Simulation summary

* film of Ni2Si on Si(100), with W segregation: DFT-r2SCAN interface energy 1.28 J/m²
* film of Cu on CdS(10-10): DFT-r2SCAN interface energy 1.00 J/m²
* film of ErGa2 on Ga2AsSb(110): DFT-r2SCAN interface energy 0.59 J/m²
* film of Ni3Sb on β-Ga2O3(100): DFT-r2SCAN interface energy 1.10 J/m²
* film of TiN on diamond(110): DFT-r2SCAN interface energy 3.72 J/m²
* film of ScPd2Ga on SiGe(100): DFT-r2SCAN interface energy 0.31 J/m²
* film of CaSi on Si(111), with Ba segregation: DFT-r2SCAN interface energy 0.28 J/m²
* film of Ta5B6 on Si(110): DFT-r2SCAN interface energy 1.43 J/m²
* film of VRh on β-Ga2O3(100): DFT-r2SCAN interface energy 0.90 J/m²
* RuB2 on GaAs(001): DFT-r2SCAN interface energy 1.75 J/m²
* film of YGa6 on AlGaAs2(001): DFT-r2SCAN interface energy 0.05 J/m²
* film of Ta3B4 on AlGaSb2(110): DFT-r2SCAN interface energy 1.38 J/m²
* TaCr2 on Si(111): DFT-r2SCAN interface energy 0.65 J/m²
* film of Er3Si5 on Si(110), with Pt segregation: DFT-r2SCAN interface energy -0.23 J/m²
* film of Rh2Ge on Ga2AsP(110): DFT-r2SCAN interface energy 0.66 J/m²
* film of MoIr3 on Ge(100): DFT-r2SCAN interface energy 1.13 J/m²